r²SCAN run on TaMoCo5Ru [P4/mmm, tetragonal] finished: density ρ = 11.68 g cm⁻³, average nearest-neighbor distance = 2.511 Å, lattice constant a = 3.624 Å, c = 7.279 Å, avg. NN distance at the Ru site (12 neighbors) = 2.618 Å
r²SCAN run on Lu5Ru4In [P4/mmm, tetragonal] finished: second-order elastic constant C33 = 134.5 GPa, second-order elastic constant C44 = 51.40 GPa, polycrystalline Poisson's ratio ν (Hill average) = 0.292, aggregate compressional wave velocity V_P = 3.854 km/s, transverse elastic wave velocity in the polycrystal = 2.088 km/s, Θ_D (elastic) = 257.5 K
r2SCAN+D3(BJ) run on Lu2GeTe [I-42d] finished: electron band mass = 0.85 mₑ
HSE run on URh2Si2 [I4/mmm, tetragonal], +3.6% biaxial strain in the (110) plane finished: net spin moment = 0.00 μB per atom
WC run on Ag2InGaS4 [I-42m] finished: computed direct band gap = 0.330 eV
MACE-MPA-0 (machine-learned potential) run on U2Fe3Sn [P63/mmc] finished: E_f = -0.07 eV atom⁻¹
GGA-PBEsol run on CrSnS2 [R-3m, rhombohedral], spins parallel finished: V/N = 20.2 Å³/atom
HSE run on HfV3O6 [R-3], -2.4% biaxial strain in the (0001) plane finished: computed direct band gap = 2.519 eV, strain energy per atom = 12.84 meV/atom, mean in-plane stress (negative in compression) = -7.156 GPa